First-principles data

Q: What does r2SCAN+rVV10 give for Gd2CoSiI2 in P3m1?
A: The average volume per atom is 27.1 Å3/atom.

Task: estimate the r²SCAN result for ZrZn12 in I4/mmm.
Answer: calculated energy gap 0.00 eV